DFT results

With DFT-LDA, we obtain for orthorhombic NiIr<sub>3</sub>Co<sub>4</sub> (space group #21) a DOS within ~0.2 eV of E<sub>F</sub> of 1.503 states/eV per atom, an electron spin polarization in an energy window around E<sub>F</sub> of -9.45 % and a largest local magnetic moment (spin contribution) of 1.138 Bohr magnetons. Calculations on CdCoCu4O6 (space group Pmm2) with GGA-PBEsol (remark: not the ground state) yield a magnetization M of 0.22 μB per atom. With PET-OMAD-S (machine-learned potential), we obtain for trigonal Mg<sub>2</sub>Hg<sub>2</sub>SSe<sub>3</sub> (space group #156) (-3% (10-10) biaxial strain) a cell volume per atom of 25.9 Å^3/atom. With HSE, we obtain for cubic La<sub>3</sub>AlC (space group #221) a cell volume per atom of 28.5 Å^3/atom. With r2SCAN+D3(BJ), we obtain for trigonal TiSnPtSe<sub>6</sub> (space group #156) (+2.4% (0001) biaxial strain) a perpendicular strain ε<sub>⊥</sub> along the (0001) normal of -2.778 %. Calculations on indium monotelluride-II (+2.4% (111) biaxial strain, out-of-plane dimension fixed) with DFT-LDA yield a DOS within ~0.2 eV of E<sub>F</sub> of 0.468 states/eV per atom, a Fermi-surface average of v<sub>F</sub> of 9.959 10⁵ m/s, a strain energy of 10.06 meV per atom and a direction-averaged in-plane stress σ<sub>ip</sub> (positive for tension) of 2.524 GPa. With r²SCAN, we obtain for InNbO4 (space group F-43m) a formation energy per atom of -2.25 eV atom⁻¹. Calculations on tetragonal TiMoCu<sub>6</sub> (space group #123) with r²SCAN yield a cell volume per atom of 12.9 Å^3/atom. Calculations on α-tin with DFT-LDA yield a DOS within ~0.2 eV of E<sub>F</sub> of 0.062 states/eV per atom. With r2SCAN+D3(BJ), we obtain for SnCl3 (space group C2/m) (at 2 GPa) (remark: doubtful: the cells may differ in a second way, such as a distortion that only some of them made, so their differences needn't come from the stated change; without LO-TO splitting) a top zone-centre optical mode of 389 cm^-1. With GGA-PBEsol, we obtain for rhombohedral B<sub>2</sub>NP (space group #160) a formation energy per atom of -0.40 eV atom⁻¹. With GGA-PBEsol, we obtain for orthorhombic Sr<sub>2</sub>Zn<sub>4</sub>InGaGe<sub>2</sub> (space group #38) a formation energy per atom of -0.38 eV atom⁻¹. Calculations on tetragonal Li<sub>4</sub>OBr<sub>2</sub> (space group #139) (uniaxial strain ε = +0.75% along [110]) with HSE06+BSE yield a refractive index at 589 nm including excitonic effects of 2.020. With HSE, we obtain for tetragonal magnesium telluride (space group #136) a calculated bandgap of 3.24 eV. When MgTe (phase not stated) is measured, the band gap is 3.49 eV. With r²SCAN, we obtain for trigonal NaRhS<sub>2</sub> (space group #164) (uniaxial strain ε = -1% along [11-20]) a ⟨ε<sub>⊥</sub>⟩ of 0.281 %. Calculations on tetragonal Na<sub>2</sub>LiTaS<sub>4</sub> (space group #111) (uniaxial strain ε = +2% along [100]) with HSE yield a lattice parameter c of 6.105 Å, a calculated density of 2.028 g cm⁻³, a mean nearest-neighbor separation of 2.453 Å, a minimum distance from Li to its nearest neighbors of 2.507 Å, a largest Li–ligand distance in the first coordination shell of 2.507 Å and a ⟨ε<sub>⊥</sub>⟩ of -0.132 %.